Simulation summary

Task: estimate the transition-state theory on r²SCAN+rVV10 result for the reaction O-H* + Zn(iPr)2 → O-Zn(iPr)* + C3H8 (first ligand exchange) on hydroxylated wurtzite ZnO(0001) with 5.6 bridging OH/nm² (1.08 nm² surface cell) (remark: this method missed its lab check on barriers; a barrierless path may exist; a lower path may exist; the polar slab has an unscreened field).
Answer: log10 of the rate constant of crossing the barrier in s⁻¹ (from the adsorbed state, 100 °C) 7.6, log10 of the rate constant of crossing the barrier in s⁻¹ (from the adsorbed state, 200 °C) 8.7, log10 of the rate constant of crossing the barrier in s⁻¹ (from the adsorbed state, 300 °C) 9.5 and log10 of the rate constant of crossing the barrier in s⁻¹ (from the adsorbed state, 400 °C) 10.0

Task: estimate the transition-state theory on HSE06-D3(BJ)//r²SCAN+rVV10 result for the reaction SnCl4(g) → SnCl3* + Cl* (dissociative adsorption) at the two atoms of one dimer (bare Ge and bare Ge) on Ge(001)-(2×1):Cl surface, apart from the reacting sites (2.56 nm² surface cell) (remark: r2SCAN+rVV10 missed its lab check on barriers).
Answer: log10 of the rate constant of crossing the barrier in s⁻¹ (from the adsorbed state, 300 °C) 10.8, log10 of the rate constant of crossing the barrier in s⁻¹ (from the adsorbed state, 400 °C) 11.0 and log10 of the rate constant of crossing the barrier in s⁻¹ (from the adsorbed state, 500 °C) 11.2